First-principles data

BiSbSe₃ [R3m], ultrathin sheet, layer count 2 / DFT (LDA) (remark: doubtful) / ionization energy: 5.60 eV